Computed values

formula	system	theory	remark	result
borosilicate glass with an atomic ratio B:Si = 4:15 (modeled as Si<sub>30</sub>B<sub>8</sub>O<sub>72</sub>)	reaction B-O + HCl → B-Cl + H-O of one molecule with one B-O bond, B–O scission at a site chosen as representative, 1.36 Å bond, target B bound to 3 O, leaving-group O shared by 1 B and 1 Si with a bridging angle of 143°	rev-vdW-DF2 on r2SCAN+rVV10 geometries	the same calculation in r2SCAN+rVV10 missed its lab check on reaction energies; the glass is a bond-switching model	Δ<sub>r</sub>E relative to the infinitely separated molecule and glass, negative if exoergic 0.67 eV
reaction TiCp2* + H* → Ti(Cp)* + CpH* on Si-terminated TiSi(210) (axes b < c < a)	-	rev-vdW-DF2	this method puts whole depositions too far uphill; the surface itself rearranges	reaction energy with each species adsorbed separately 0.48 eV
β-Si<sub>3</sub>N<sub>4</sub>(0001) slab with 6.0 NH<sub>2</sub> and 6.0 NH surface sites per nm²	reaction Ta-N-H* + Ti(NMe2)4 → Ta-N-Ti(NMe2)3* + HNMe2 (next cycle's ligand exchange; following N-H* + TaCl5 → N-TaCl4* + HCl and then N-TaCl4* + NH3 → N-TaCl3(NH2)* + HCl and then N-TaCl3(NH2)* + NH3 → N-TaCl2(NH2)2* + HCl and then N-TaCl2(NH2)2* + NH3 → N-TaCl(NH2)3* + HCl and then N-TaCl(NH2)3* + NH3 → N-Ta(NH2)4* + HCl; the grafted Ta is bonded to one NH of the surface), calculated in a cell of 1.50 square nanometers	HSE06-D3(BJ)//r2SCAN+rVV10	not checked against measurements; other bonds change too	reaction energy from separated reactants to separated products -0.37 eV; ΔE (separated reactants → adsorbed products, before desorption) -1.00 eV; volatile by-product desorption energy 0.63 eV
reaction HI* → H* + I* on Rh(111) precovered with 2.5 Me-amd per nm²	1.57 nm² cell, Me-amd: N,N'-dimethylacetamidinate	optB88-vdW//rev-vdW-DF2	not checked against measurements	reaction energy with each species adsorbed separately -1.99 eV